Within ωB97M-V//ωB97X-D3(BJ), H atom elimination from SnHF₂ upon gas-phase electron capture to leave the SnF₂⁻ anion (remark: not checked against measurements) is found to have a thermochemical threshold at 0 K of -0.26 eV.
a pseudomorphic Co film on Nb(110) was studied in DFT-PBEsol (remark: the same calculation in r2SCAN+rVV10 missed its lab check on wetting), where its formation energy per atom of monolayer 1 relative to the unstrained bulk metal (negative = wetting) equals 0.31 eV, its layer 2 addition energy per atom, relative to the equilibrium bulk metal equals 0.56 eV, its layer 3 addition energy per atom, relative to the equilibrium bulk metal equals 0.49 eV, its areal energy cost of depositing the first monolayer from the bulk metal (negative if favorable) equals 0.65 J m-2, its Eb per atom at 1 ML vs. free atoms (positive = bound) equals 5.51 eV and its energy per atom for the first ML to go subsurface, under the outermost substrate layer equals 0.02 eV.
Within DFT-r2SCAN, a Zn atom (neighbours O at 1.90, 1.96 and 2.02 Å; nearest metal Zn at 2.79 Å; 1.71 Å from the defect) with the most spin in its sphere at an O vacancy (charge +1; the missing O was bonded to 4 Zn; nearest metals Zn at 1.7 Å, Zn at 2.1 Å, Zn at 2.1 Å, Zn at 2.6 Å and Zn at 3.2 Å) in amorphous oxide of Ga and Zn in the atomic ratio 1:2 (remark: a learned potential made the glass; this form is never the stable one in HSE06) is found to have a spin-up minus spin-down s-electron count in the atomic PAW sphere of 0.069 electrons, a p component of the local spin magnetization in the PAW sphere of 0.060 electrons and a spin-up minus spin-down d occupation in the atom's PAW sphere of 0.002 electrons.
A Zn atom (neighbours O at 1.89, 1.95 and 1.99 Å; H at 1.66 Å; nearest metal Zn at 3.10 Å; 1.66 Å from the defect) at an O vacancy holding two H (charge 0; as two H on metals; the missing O was bonded to 4 Zn; nearest metals Zn at 1.7 Å, Zn at 1.8 Å, Zn at 2.8 Å, Zn at 2.9 Å and Zn at 3.7 Å) in amorphous oxide of Ga and Zn in the atomic ratio 1:5 was studied in LAK on r²SCAN geometries (remark: such values missed their lab check; a learned potential made the glass), where its electric quadrupole interaction constant C_Q(⁶⁷Zn) equals 15.4 MHz and its asymmetry ηQ of the quadrupole coupling tensor equals 0.82.
Si₂H₆(ads) on a-HfO₂, OH site density 6.7 /nm² (coverage 0.84 per nm², intact) was studied in RPBE-D3//r²SCAN+rVV10 (remark: not checked against measurements; one small patch, and a learned potential made the glass), where its adsorption energy E_ads (negative = exothermic) equals -0.62 eV.
Within DFT-HSE06, a substitutional molybdenum impurity at the germanium site (Mo_Ge) in tetragonal germanium dioxide is found to have a r_min(Mo–O), charge state q = +2 of 1.87 Å, an off-centre displacement of the Mo atom at charge +2 of 0.00 Å, a r_min(Mo–O), charge state q = +1 of 1.92 Å, an off-centre displacement of the Mo atom at charge +1 of 0.00 Å, a r_min(Mo–O), charge state q = 0 of 1.96 Å and an off-centre displacement of the Mo atom at charge 0 of 0.00 Å.
Within r²SCAN+rVV10, a C atom (in C5H7HfO2; bonded to H, 2 C and Hf; one of 5 alike) of the adsorbed product of the step O-Hf(C5H5)(NMe2)(OH)* + H2O → O-Hf(C5H5)(OH)2* + HNMe2 (earlier: HfCp(NMe2)3 binds at O-H and loses NMe2 as HNMe2, then H2O replaces the grafted group's NMe2 with OH, releasing HNMe2) on α-cristobalite SiO2(101) with 4.9 single silanols per nm² (coverage 0.61 per nm²) (remark: the product may have lower forms) is found to have a C–H bond length of 1.08 Å, a shortest C–C bond length of 1.41 Å, a maximum C–C bond length of 1.42 Å, a C–Hf bond length of 2.51 Å and a Δz above the uppermost heavy atom of the adsorbate-free surface of 2.9 Å.
Within DFT-HSE06, a substitutional phosphorus impurity at the oxygen site (P_O) in corundum (alumina) (net spin 0 μB at charge +1 and 1 μB at charge 0) (remark: a lower electronic state was found; such values missed their lab check) is found to have a relaxation energy in charge state +1, from the equilibrium geometry of charge state 0 of 1.93 eV, a S (q = +1, from the q = 0 geometry) of 29, an effective vibrational energy ħΩ of the charge +1 state along the +1/0 configuration coordinate of 62 meV, a relaxation energy in charge state 0, from the equilibrium geometry of charge state +1 of 3.17 eV, a S (q = 0, from the q = +1 geometry) of 63 and an effective vibrational energy ħΩ of the charge 0 state along the +1/0 configuration coordinate of 47 meV.
the molecular H₂ interstitial defect in a-InGaZnO₄ (mean over sites beside voids) was studied in HISS + transition-state theory with r²SCAN prefactors (remark: a learned potential made the glass; not checked against measurements), where its common logarithm of the H₂ → M–H + hydroxyl hop rate per second over the lowest barrier, q = 0, 100 °C equals 5.1, its common logarithm of the H₂ → M–H + hydroxyl hop rate per second over the lowest barrier, q = 0, 250 °C equals 7.1 and its common logarithm of the H₂ → M–H + hydroxyl hop rate per second over the lowest barrier, q = 0, 400 °C equals 8.2.
Ca-substituted polar orthorhombic Hf₀.₅Zr₀.₅O₂ with Ca on 3.12% of cation sites and 1.56% of the O sites vacant to compensate it ((001) film at +2% biaxial strain, one quasi-random Zr16Hf15CaO63 cell, single domain, axis 1 the long one and 3 along the polarization as counted from fluorite) was studied in r²SCAN+rVV10 (remark: not checked against measurements), where its effective piezoelectric coefficient d33,f of a clamped film along the film normal equals -5.72 pm/V.
polar orthorhombic (Pca2_1) ZrO₂, Y on 6.25% of cation sites, Ge on 3.12% of cation sites, compensating O vacancies on 1.56% of O sites (stress-free, one quasi-random Zr29Y2GeO63 cell, uniform polarization reversal with the polar and spacer layers swapping roles) was studied in HSE06 on r²SCAN+rVV10 geometries, where its calculated band gap (at the transition state) equals 5.23 eV.
Within DD-r²SCAN, Ir on Si's site in 4H-SiC [P63mc] (on the hexagonal site of Si, net spin 0 μB at charge +1 and 1 μB at charge 0) (remark: such values missed their lab check) is found to have a relaxation energy in charge state +1, from the equilibrium geometry of charge state 0 of 0.31 eV, a S (q = +1, from the q = 0 geometry) of 3.9, an effective vibrational energy ħΩ of the charge +1 state along the +1/0 configuration coordinate of 70 meV, a relaxation energy in charge state 0, from the equilibrium geometry of charge state +1 of 0.31 eV, a S (q = 0, from the q = +1 geometry) of 3.9 and an effective vibrational energy ħΩ of the charge 0 state along the +1/0 configuration coordinate of 71 meV.